Crystal  Symmetry  Method  Result
tetragonal Au4 Mg2 Pd1  I4/mmm, no. 139  r²SCAN  CIE 1976 lightness 84; a* value 2; CIELAB b* 3; CIELAB chroma 4
double perovskite LiLa2NbO6  -  r2SCAN shifted to the HSE06 gap  long-wavelength refractive index 2.10; optical permittivity ε_opt 4.42; 589 nm refractive index 2.15; static electronic birefringence 0.033; birefringence at 589 nm 0.035; Abbe coefficient 33
C17H17BrO4  P-1  HSE06  calculated energy gap 4.2 eV
rhombohedral F12 Fr2 Ra1 Zn3  R-3m, no. 166  r²SCAN  DOS at the Fermi level (SOC included) 0.24 per eV per atom
monoclinic Cs2 Nb2 O7 Sr1  C2/m, no. 12  r²SCAN  average electron effective mass 0.59 m₀
Pb2EuSbO6  R-3  r²SCAN  magnetization 0.47 T
monoclinic Ag5 O6 Se1  C2/m, no. 12  r²SCAN  Im ε_inter at ħω = 0.5 eV 16; Im ε_inter at ħω = 0.75 eV 12; Im ε_inter at ħω = 1 eV 4.8; Im ε_inter at ħω = 1.25 eV 3.2; Im ε_inter at ħω = 1.5 eV 2.5; Im ε_inter at ħω = 2 eV 3.0
monoclinic Pt3 Rh1 Sb4  P2/m, no. 10  r²SCAN  K0 141 GPa